La2W3O12 in C2/c was studied in harmonic phonons in HSE06 (as a correction to r2SCAN's), where its first moment of the normalized HSE06 phonon DOS equals 373 cm-1, its zero-point vibrational energy calculated with HSE06 equals 69.4 meV/atom, its HSE06-calculated lowest vibrational frequency among modes that double the unit cell (negative for an unstable mode) equals 27 cm-1, its maximum phonon frequency (HSE06) equals 1000 cm-1 and its one-dimensional root-mean-square displacement of tungsten at 0 K (HSE06) equals 0.03096 Å.
Within harmonic phonons in HSE06 (as a correction to r2SCAN's), dolomite-type MgSn(BO<sub>3</sub>)<sub>2</sub> is found to have a first moment of the normalized HSE06 phonon DOS of 559 cm-1, a zero-point vibrational energy calculated with HSE06 of 103.9 meV/atom, a HSE06-calculated lowest vibrational frequency among modes that double the unit cell (negative for an unstable mode) of 97 cm-1 and a maximum phonon frequency (HSE06) of 1431 cm-1.
Within harmonic phonons in HSE06 (as a correction to r2SCAN's), SrGa<sub>2</sub>B<sub>2</sub>O<sub>7</sub> in Cmcm, #63 is found to have a first moment of the normalized HSE06 phonon DOS of 503 cm-1, a zero-point vibrational energy calculated with HSE06 of 93.5 meV/atom, a HSE06-calculated lowest vibrational frequency among modes that double the unit cell (negative for an unstable mode) of 38 cm-1, a maximum phonon frequency (HSE06) of 1468 cm-1, a one-dimensional root-mean-square displacement of oxygen at 0 K (HSE06) of 0.0595 Å and a HSE06-calculated mean force constant of the oxygen sublattice of 349 N/m.
Within harmonic phonons in HSE06 (as a correction to r2SCAN's), Ca4Ta2O9 in P-3c1 is found to have a first moment of the normalized HSE06 phonon DOS of 346 cm-1, a zero-point vibrational energy calculated with HSE06 of 64.4 meV/atom, a HSE06-calculated lowest vibrational frequency among modes that double the unit cell (negative for an unstable mode) of 34 cm-1, a maximum phonon frequency (HSE06) of 788 cm-1, a one-dimensional root-mean-square displacement of oxygen at 0 K (HSE06) of 0.0556 Å and a HSE06-calculated mean force constant of the oxygen sublattice of 206 N/m.
Within harmonic phonons in HSE06 (as a correction to r2SCAN's), BaCu2O2 in I41/amd is found to have a first moment of the normalized HSE06 phonon DOS of 239 cm-1, a zero-point vibrational energy calculated with HSE06 of 44.5 meV/atom, an ω<sub>min</sub> of primitive-cell-doubling phonons (HSE06, negative if imaginary) of 46.2 cm-1 and a maximum phonon frequency (HSE06) of 634 cm-1.
Li2SiS3 in Cmc21 was studied in harmonic phonons in HSE06 (as a correction to r2SCAN's), where its first moment of the normalized HSE06 phonon DOS equals 291 cm-1, its zero-point vibrational energy calculated with HSE06 equals 54.1 meV/atom, its HSE06-calculated lowest vibrational frequency among modes that double the unit cell (negative for an unstable mode) equals 62 cm-1, its maximum phonon frequency (HSE06) equals 642 cm-1, its one-dimensional root-mean-square displacement of lithium at 0 K (HSE06) equals 0.0962 Å and its HSE06-calculated mean force constant of the lithium sublattice equals 42.7 N/m.
Na4Mn5O12 in C2/c was studied in harmonic phonons in HSE06 (as a correction to r2SCAN's, with PBEsol+U's Born charges), where its first moment of the normalized HSE06 phonon DOS equals 400 cm-1, its zero-point vibrational energy calculated with HSE06 equals 74.4 meV/atom, its HSE06-calculated lowest vibrational frequency among modes that double the unit cell (negative for an unstable mode) equals 49 cm-1, its maximum phonon frequency (HSE06) equals 747 cm-1, its one-dimensional root-mean-square displacement of oxygen at 0 K (HSE06) equals 0.0523 Å and its HSE06-calculated mean force constant of the oxygen sublattice equals 239 N/m.
MgZn4O5 in P3m1 was studied in harmonic phonons in HSE06 (as a correction to r2SCAN's), where its first moment of the normalized HSE06 phonon DOS equals 337 cm-1, its zero-point vibrational energy calculated with HSE06 equals 62.6 meV/atom, its HSE06-calculated lowest vibrational frequency among modes that double the unit cell (negative for an unstable mode) equals 18 cm-1, its maximum phonon frequency (HSE06) equals 657 cm-1, its one-dimensional root-mean-square displacement of oxygen at 0 K (HSE06) equals 0.0536 Å and its HSE06-calculated mean force constant of the oxygen sublattice equals 205 N/m.
Within harmonic phonons in HSE06 (as a correction to r2SCAN's), delafossite copper(I) aluminate in R-3m, #166 is found to have a first moment of the normalized HSE06 phonon DOS of 417.5 cm-1, a zero-point vibrational energy calculated with HSE06 of 77.6 meV/atom, a HSE06-calculated lowest vibrational frequency among modes that double the unit cell (negative for an unstable mode) of 71 cm-1 and a maximum phonon frequency (HSE06) of 886 cm-1.
Within harmonic phonons in HSE06 (as a correction to r2SCAN's), HfZrO<sub>4</sub> (hafnium zirconate) in P-1, #2 is found to have a first moment of the normalized HSE06 phonon DOS of 375 cm-1, a zero-point vibrational energy calculated with HSE06 of 69.7 meV/atom, a HSE06-calculated lowest vibrational frequency among modes that double the unit cell (negative for an unstable mode) of 84 cm-1, a maximum phonon frequency (HSE06) of 808 cm-1, a one-dimensional root-mean-square displacement of zirconium at 0 K (HSE06) of 0.0307 Å and a HSE06-calculated mean force constant of the zirconium sublattice of 373 N/m.
Within harmonic phonons in HSE06 (as a correction to r2SCAN's), GaVO4 in Cmcm is found to have a first moment of the normalized HSE06 phonon DOS of 422 cm-1, a zero-point vibrational energy calculated with HSE06 of 78.5 meV/atom, a HSE06-calculated lowest vibrational frequency among modes that double the unit cell (negative for an unstable mode) of 91 cm-1, a maximum phonon frequency (HSE06) of 1064 cm-1, a one-dimensional root-mean-square displacement of oxygen at 0 K (HSE06) of 0.0554 Å and a HSE06-calculated mean force constant of the oxygen sublattice of 272 N/m.
double perovskite barium manganese tungstate in Fm-3m, #225 was studied in harmonic phonons in HSE06 (as a correction to r2SCAN's, with PBEsol+U's Born charges), where its first moment of the normalized HSE06 phonon DOS equals 293 cm-1, its zero-point vibrational energy calculated with HSE06 equals 54.6 meV/atom, its HSE06-calculated lowest vibrational frequency among modes that double the unit cell (negative for an unstable mode) equals 73 cm-1, its maximum phonon frequency (HSE06) equals 836 cm-1, its one-dimensional root-mean-square displacement of oxygen at 0 K (HSE06) equals 0.0611 Å and its HSE06-calculated mean force constant of the oxygen sublattice equals 183 N/m.